{"formula": "calcium copper fluoride CaCuF5", "sg": "P-1, #2", "case": "La_Ca defect, 1 in 4", "xc": "DFT-HSE06", "remark": "not the ground state", "electronic density of states near the Fermi level (within about 0.4 eV) [states/eV per atom]": 0.051, "degree of spin polarisation around EF [%]": -100, "net spin magnetization integrated over the cell [μB]": 7, "largest on-site spin moment [μB]": 1.242}